Mn2NbS6 (C2/m); r2SCAN+rVV10 (remark: has imaginary modes); most imaginary phonon frequency -46 cm-1; highest phonon frequency ω_max 401 cm-1
orthorhombic La3BiS6 (Cmc2_1); r2SCAN+rVV10 (remark: has imaginary modes); most imaginary phonon frequency -25 cm-1; highest phonon frequency ω_max 328 cm-1; frequency of the uppermost LO branch as q → 0 327 cm-1